Computed values

According to WC, ordered Sc$_3$Al$_{0.5}$Ga$_{0.5}$O in Fmmm (remark: doubtful: it includes the strain energy of another functional's geometry) has an energy of mixing from Sc3GaO and Sc3AlO in the Pmmm structure of 1.893 meV/atom.
At the HSE06 hybrid DFT level, an antimony-for-germanium substitution (Sb$_\text{Ge}$) in ordered Sn$_{0.4}$Ge$_{0.2}$Si$_{0.4}$ in C2/m (1 of 6 replaced) (remark: doubtful) shows a density of states within about 0.4 eV of the Fermi level of 0.262 states/eV per atom.
According to HSE03+SOC, a lead-for-vanadium substitution (Pb$_\text{V}$) in vanadium disilicide in P3$_2$12 (1 of 9 replaced) has a density of states within about 0.4 eV of the Fermi level of 0.347 states/eV per atom.
According to SG4, Ga substituting for Ge in CuTiGe in I4/mmm (1 in 18) has a density of states within about 0.4 eV of the Fermi level of 0.459 states/eV per atom.